Crystal; Symmetry; System; Functional; Remark; Result
Zr3Pd4Sb4; P1; neutral Sb vacancy (VSb) (site 3 of 4), 33-atom supercell; DFT-r2SCAN; -; density of states within about 0.4 eV of the Fermi level 0.381 states/eV per atom
RhSn2; I4/mcm; -; rSCAN; -; density of states within about 0.4 eV of the Fermi level 0.355 states/eV per atom
Sc3Pt2Al; C2/m; -; DFT-r2SCAN; -; density of states within about 0.4 eV of the Fermi level 0.585 states/eV per atom
CaAg11Zn; P-1; -; BEEF-vdW; -; density of states within about 0.4 eV of the Fermi level 0.311 states/eV per atom
ScPd7P2; I4/mmm; neutral P-on-Pd antisite (11-fold site), 30-atom cell; DFT-r2SCAN; -; density of states within about 0.4 eV of the Fermi level 0.406 states/eV per atom
L12 PtNi3; -; Au incorporated on the Pt sublattice (AuPt), on 1 of 8 sublattice sites; DFT-HSE06; doubtful: the cells may be in different spin or electronic states, so their differences needn't come from the stated change; "density of states within about 0.4 eV of the Fermi level 0.347 states/eV per atom; spin polarisation near the Fermi level -59.06 %; net spin moment of the cell 27.21 μB; largest spin moment on one atom 1.114 μB"
SrYGa4; I-4m2; -; DFT-PBEsol; -; density of states within about 0.4 eV of the Fermi level 0.565 states/eV per atom
Hf3Zr2CN4; R3m; neutral N vacancy (VN) (site 2 of 4), 30-atom supercell; r²SCAN+D3(BJ)-ATM; -; density of states within about 0.4 eV of the Fermi level 0.280 states/eV per atom
Sr11Ca; P4/mmm; neutral Sr vacancy (VSr) (site 2 of 5), 24-atom supercell; DFT-PBEsol; -; density of states within about 0.4 eV of the Fermi level 1.347 states/eV per atom
TiNbCAs; P6_3mc; neutral As interstitial (As_i), 32-atom supercell; DFT (LDA); -; density of states within about 0.4 eV of the Fermi level 0.354 states/eV per atom
A15 Mo3Sn; -; Cd incorporated on the Sn sublattice (CdSn), on 1 of 8 sublattice sites; mBEEF; -; density of states within about 0.4 eV of the Fermi level 0.550 states/eV per atom
Au4GeSb3; Pm-3m; -; vdW-DF3-opt2; -; density of states within about 0.4 eV of the Fermi level 0.449 states/eV per atom
LaPd4ZnAl2; R-3m; -; mBEEF; -; density of states within about 0.4 eV of the Fermi level 0.433 states/eV per atom
TiAu2Sn; P4/mmm; neutral Au vacancy (VAu), 32-atom supercell; DFT-r2SCAN; -; density of states within about 0.4 eV of the Fermi level 0.688 states/eV per atom
BaNi2Al9; P6/mmm; -; DFT-HSE06; -; density of states within about 0.4 eV of the Fermi level 0.286 states/eV per atom
Co7P4; P-6m2; neutral Co antisite on the P site (CoP) (9-fold site), 33-atom supercell; optPBE-vdW; -; "density of states within about 0.4 eV of the Fermi level 1.089 states/eV per atom; spin polarisation near the Fermi level -24.45 %; net spin moment of the cell 8.563 μB; largest spin moment on one atom 1.997 μB"